Computed values

DFT-PBEsol gives a single Cu adatom on Cu(111) with 1/4 ML of adsorbed O (remark: not checked against measurements; the added element's arrangement is assumed) a lowest-barrier direction's hop activation energy of 0.941 eV.

DFT-r2SCAN predicts that N_O in amorphous In-Ga-Zn-O (In:Ga:Zn = 1:3:2) (charge -1, as a nitride ion, with N bonded to Ga at 1.86 Å, Zn at 1.89 Å, Zn at 1.93 Å, Zn at 1.94 Å) (remark: a learned potential made the glass) has a highest local vibrational mode frequency of the defect (harmonic, frozen host) of 742 cm-1 and a Bader partial charge on that nitrogen of -1.56 e.

DFT-r2SCAN predicts that an O atom (bonded to 3 Ga; 2.56 Å from the defect) at interstitial H (charge +1; as a hydroxyl; nearest metals Ga at 2.4 Å, Ga at 2.4 Å, Ga at 2.7 Å, Ga at 2.8 Å and Ga at 3.2 Å) in In-Ga-Zn oxide (amorphous, 1:2:1 metal atomic ratio) (remark: such values missed their lab check; a learned potential made the glass; includes a lasting rearrangement of the glass) has a ¹⁷O C_Q of 4.81 MHz and a quadrupolar asymmetry parameter ηQ of 0.59.

r²SCAN with HSE06 band edges gives a boron interstitial in ordered Hf0.5Zr0.5O2 in No. 65 (remark: a lower state may be missing; such peaks were too low in GaN) a PL peak position for radiative hole capture by the -3 charge state of 3.45 eV.

LAK on r²SCAN geometries predicts that a Zn atom (bonded to 4 O; 3.68 Å from the defect) at an O vacancy holding two H (charge +2; as one H on metal and a hydroxyl; the missing O was bonded to 1 In and 3 Zn; nearest metals Zn at 1.9 Å, Zn at 2.2 Å, In at 2.3 Å, Zn at 2.8 Å and Zn at 3.1 Å) in amorphous In-Zn-O with In:Zn = 1:5 (remark: such values missed their lab check; a learned potential made the glass) has a ⁶⁷Zn C_Q of 18.3 MHz.

scalar-relativistic PBE0 gives an isolated pair of neutral F and Kr atoms (lowest electronic state found, relative to the separate atoms) (remark: not checked against measurements) an E_int at R = 0.15 Å of 10735.3 eV, an E_int at R = 0.2 Å of 6246.9 eV, an E_int at R = 0.25 Å of 3997.8 eV, an E_int at R = 0.3 Å of 2634.0 eV, an E_int at R = 0.35 Å of 1792.6 eV and an E_int at R = 0.4 Å of 1259.4 eV.

rev-vdW-DF2 gives Al(CH3)Br(a) → Al(CH3)(a) + Br(a) on the Mo(111) facet (remark: this method missed its lab check) a forward barrier Ea,fwd, referenced to the adsorbed reactant of 0.14 eV.

r²SCAN+rVV10 predicts that the reaction O-H* + HfCp2Cl2 → O-Hf(C5H5)2Cl* + HCl (HfCp2Cl2 = dichlorobis(cyclopentadienyl)hafnium) at a full inhibitor layer of acetylacetone (enol) (bound by Hacac + OH* → C5H7O2* + H2O; 3.3 per nm²), less one molecule per cell, on amorphous HfO2 with 6.7 OH/nm² (1.19 nm² cell) (remark: not checked against measurements; a spectator ligand has slipped on or left its metal; one patch of a glass that a learned potential made) has an E(separated products) − E(separated reactants) of 2.64 eV.

transition-state theory on rev-vdW-DF2//r²SCAN+rVV10 gives the reaction [C4H10O3P]H* + Hf(MeCp)2Me(OMe) → [C4H10O3P]Hf(MeCp)2(OMe)* + CH4 (Hf(MeCp)2Me(OMe) = methoxo(methyl)bis(methylcyclopentadienyl)hafnium) at a full inhibitor layer of butylphosphonic acid (bound by BuPO3H2 → PC4H10O3* + ½ H2; 5.4 per nm²), less one molecule per cell, on clean W(110) (1.48 nm² cell, gas at 10 Pa) (remark: not checked against measurements; a spectator ligand has slipped on or left its metal; the reference layer relaxed to a lower form; with estimated vibrations) a log10 of the backward rate constant (s⁻¹) at 250 °C of 10.0.

ωB97M-V//ωB97X-D3(BJ) predicts that the gas-phase reaction e + MoH2Cl3 → MoHCl3 + H⁺ + 2e (remark: not checked against measurements) has a reaction threshold energy from thermochemistry at 0 K of 15.32 eV.

RPBE on rescaled r²SCAN geometries predicts that a self-supporting film (orientation (001), thickness 0.84 nm) of NiSi in No. 62 (12 atomic layers, both faces Si-terminated and cut 0.59 Å above the next Ni layer, with 5.9 Cl atoms/nm² adsorbed in an ordered layer on the top face) (remark: this method missed its lab check on elements' work functions) has a (Φ_top + Φ_bottom)/2 of 4.77 eV.

DFT-r2SCAN gives a silicon-for-aluminum substitution neighboring a carbon-for-aluminum substitution in α-Al2O3 in No. 167 (charge 0, C3 symmetry) a ⟨d(C–O)⟩ over 3 O neighbors of the defect C of 1.505 Å, a ⟨d(Si–O)⟩ over 3 O neighbors of the defect Si of 1.758 Å and a total magnetic moment (spin contribution) of 0 μB.

LAK on r²SCAN geometries predicts that an H atom (no metal; nearest O at 1.99 and 2.55 Å; H at 0.774 Å) at an O vacancy holding two H (charge +1; as H2; the missing O was bonded to 2 In and 1 Ga; nearest metals In at 2.1 Å, Ga at 2.3 Å, In at 3.0 Å, Ga at 3.7 Å and Ga at 3.8 Å) in amorphous InGaZnO4 (remark: not checked against measurements; a learned potential made the glass; it may ionize in a larger cell; this form is never the stable one in HSE06) has a ¹H isotropic hyperfine coupling constant of 109 MHz, a smallest-magnitude eigenvalue of the ¹H hyperfine matrix of 108 MHz, a ¹H A-tensor principal value (middle by absolute value) of 108 MHz and a principal value of A(¹H) with the largest magnitude of 112 MHz.

ωB97X-D3(BJ) predicts that gaseous Ir(CH3O)(CO)2 has a molecular dipole moment of 1.56 D.

DFT-HSE06 predicts that an oxygen monovacancy neighboring an aluminum-for-zirconium substitution in monoclinic ZrO2 (in its lowest form at each charge) (remark: not checked against measurements) has an E_f(strained) − E_f(unstrained) for q = +1 at EF = E_VBM, hydrostatic ΔV/V0 = -1.5% of -80 meV, an E_f(strained) − E_f(unstrained) for q = +1 at EF = E_VBM, hydrostatic ΔV/V0 = +1.5% of 53 meV, a change in defect formation energy at -2% biaxial strain in the (001) plane for charge state +1, with the Fermi level at the VBM of -436 meV, a change in defect formation energy at +2% biaxial strain in the (001) plane for charge state +1, with the Fermi level at the VBM of 239 meV, a change in defect formation energy at -1% strain under uniaxial stress along [100], charge state +1, Fermi level at the VBM of -42 meV and a change in defect formation energy at +1% strain under uniaxial stress along [100], charge state +1, Fermi level at the VBM of 41 meV.

CCSD(T)//PBE0-D3(BJ) predicts that the gas-phase reaction Al(N(CH3)2)2Cp → Al(N(CH3)2)Cp + N(CH3)2 (remark: not checked against measurements) has a heat of reaction, ΔH, at 298 K of 357.2 kJ mol⁻¹.

DFT (LDA) gives polar orthorhombic (Pca21) Hf0.5Zr0.5O2 with Ce on 6.25% of the cation sites ((001) film at -3% biaxial strain, one quasi-random Hf15Zr15Ce2O64 cell, uniform polarization reversal through the tetragonal structure) (remark: not checked against measurements) a polarisation switching barrier of 39.1 meV per formula unit, a ΔE between final and initial polarization states, E_final − E_initial, with dopants kept on their original sites of 2.5 meV per formula unit and a Ps = ΔP/2 along the c axis of 61.0 μC cm⁻².

optB88-vdW//r²SCAN+rVV10 predicts that HfCl4 adsorbed on a full inhibitor layer of bis(dimethylamino)dimethylsilane (bound by SiMe2(NMe2)2 → SiC6H17N2* + ½ H2; 1.9 per nm²), less one molecule per cell, on clean Ru(0001) (1.57 nm² cell) (remark: not checked against measurements) has an energy of molecular adsorption, with negative values meaning bound of -2.71 eV.

HISS predicts that O-vacancy defect near the interface of an amorphous HfO2 film on amorphous InGa3Zn2O8 (6.3 Å into the amorphous InGa3Zn2O8 from interface 1) (remark: one site in one model; a metastable level in HSE06; the same calculation in HSE06 missed its lab check) has a Fermi level above the amorphous InGa3Zn2O8 VBM at which charge states +1 and 0 have equal formation energy of 1.70 eV.

transition-state theory on r²SCAN-D4//PBE0-D3(BJ) gives the gas-phase reaction PtMe2(cod) + NH3 → PtMe(NH2)(cod) + CH4 (cod: 1,5-cyclooctadiene) (remark: not checked against measurements; the barrier from the reactants' complex may be much higher) a lg(k′/s⁻¹) at 200 °C and 100 Pa coreactant partial pressure, pseudo-first-order of -13.8, a lg(k′/s⁻¹) at 300 °C and 100 Pa coreactant partial pressure, pseudo-first-order of -11.0 and a lg(k′/s⁻¹) at 400 °C and 100 Pa coreactant partial pressure, pseudo-first-order of -9.0.

binary-encounter-Bethe (BEB) theory on Hartree-Fock orbitals with an ωB97M-V threshold gives gaseous YCl3(AsH3) (name: (arsine)trichloroyttrium) (remark: not checked against measurements; its ionization threshold is unsure; Hartree-Fock's electronic state may differ from DFT's) a total electron ionization cross section at 12 eV of 0.235 Å², a total electron ionization cross section at 15 eV of 2.72 Å², a total electron ionization cross section at 20 eV of 7.48 Å², a total electron ionization cross section at 30 eV of 13.2 Å², a total electron ionization cross section at 50 eV of 17.4 Å² and a total electron ionization cross section at 70 eV of 18.0 Å².

r²SCAN with semicore states gives an O atom (bonded to 4 In at 2.06 to 2.28 Å) in amorphous In-Ga-Zn oxide (In:Ga:Zn = 4:1:1) (defect-free, quenched sample 2) (remark: such values missed their lab check; a learned potential made the glass; the sign means little, as η is near 1) a ¹⁷O C_Q of 2.46 MHz.

rev-vdW-DF2 gives an adlayer of CH3O on Al-terminated θ-CuAl2(001) (1.46 nm² cell) (remark: not checked against measurements; the surface itself rearranges; at best metastable in rev-vdW-DF2) an E_f/adsorbate (mean) at 8.9 per nm², gas references CH4, H2O and H2 of -0.28 eV.

DFT (LDA) predicts that h-BN-like AlN with 16.7% Lu substitution on the cation sublattice, layers constrained to be planar (clamped to the wurtzite phase's (0001) plane at +3% biaxial strain, one quasi-random Al40Lu8N48 cell) (remark: not checked against measurements) has an a lattice parameter of 3.284 Å and a lattice constant c of 4.356 Å.

RPBE//rev-vdW-DF2 gives Al(EtCp) adsorbed on Al/Co-terminated CoAl(110) (remark: the same calculation in rev-vdW-DF2 missed its lab check on binding energies) a Gibbs free energy change on adsorption (harmonic) at 200 °C and 10 Pa of -0.86 eV, a Gibbs free energy change on adsorption (harmonic) at 300 °C and 10 Pa of -0.58 eV and a Gibbs free energy change on adsorption (harmonic) at 400 °C and 10 Pa of -0.31 eV.

r²SCAN+rVV10 gives the etch step F2(g) → F (on a further Si) + F (on the site's neighbour Si and a further Si), with the surface's Si-Si parted (the first reaction of F2 near the C-Si back bond of (*Si)2CF2; once the site has reacted with 1 F2; C in place of the reacting Si atom) on silicon (100) surface in the 2×1 reconstruction with one fluorine atom at each end of every dimer (1.18 nm² cell) a zero-point energy term in the adsorption energy of the pre-reaction complex of 0.02 eV and a ZPE correction to ΔE_rxn (product relative to separated reactants) of 0.06 eV.

r²SCAN-D4//ωB97X-D3(BJ) predicts that gaseous Ir(NH2)⁻ (doublet, anion of: amidoiridium) has a ΔE_elec (quartet − doublet) of 0.21 eV.

DFT-r2SCAN gives the 11 O atoms (those within 4 Å of the defect) at interstitial H (charge -1; as H on metal; nearest metals Zn at 1.8 Å, Zn at 1.9 Å, In at 2.1 Å, Zn at 2.9 Å and Zn at 3.0 Å) in amorphous In-Zn-O with In:Zn = 1:3 (remark: not checked against measurements; a learned potential made the glass; usually not the lowest form at this charge; without the cell's charged background, about 0.2 eV higher per unit of positive charge) a mean initial-state chemical shift in O 1s binding energy with respect to the same sites in the defect-free host of -0.14 eV.

r²SCAN+rVV10 predicts that an O atom (bonded to Ti of the surface) of the adsorbed product of the step RuO4 → RuO3* + O* on bare TiN(100) (coverage 0.86 per nm²) (remark: may be in another magnetic state; the product may have lower forms) has a distance from adsorbate O to the bonded surface Ti atom of 1.63 Å and a height along the surface normal, measured from the adsorbate-free slab's topmost heavy atom of 2.1 Å.

rev-vdW-DF2//r²SCAN+rVV10 gives the reaction O-Si(nPr)(OMe)2* + H → O-Si(nPr)(OMe)* + MeOH (ligand's removal by a hydrogen atom; following O-H* + Si(nPr)(OMe)3 → O-Si(nPr)(OMe)2* + MeOH; the grafted Si is bonded to one O of the surface) on α-cristobalite SiO2(101) with 4.9 single silanols per nm² (1.63 nm² cell) (remark: not checked against measurements) an adsorption energy prior to reaction, negative for binding of -0.05 eV, an E(separated products) − E(separated reactants) of 0.61 eV, an E(adsorbed products) − E(separated reactants), before desorption of 0.24 eV and a desorption energy of the gaseous product of 0.37 eV.

DFT-HSE06 gives O replacing one S atom in isolated 1L puckered GeS (remark: such sites, shapes and spins missed their lab check) a spin magnetic moment per supercell, charge state +2 of 0.0 μB, a nearest-neighbor O–Ge distance in charge state +2 of 1.75 Å, an O Bader charge, charge state +2 of -1.27 e, a spin magnetic moment per supercell, charge state 0 of 0.0 μB, a nearest-neighbor O–Ge distance in charge state 0 of 1.95 Å and an O Bader charge, charge state 0 of -1.31 e.

r²SCAN+rVV10 gives a neutral Sn atom on Si's site in H-terminated Si(001)-(2×1) slab with both in-plane lattice constants changed by +1.5% (2.44 nm² cell) (remark: its k-points omit Γ, so the gap may be too wide) a computed gap of the thin slab with its surface states (with Sn in the third atomic layer (between the dimer rows)) of 1.27 eV and a computed gap of the thin slab with its surface states (with Sn in the third atomic layer (under a dimer row)) of 1.28 eV.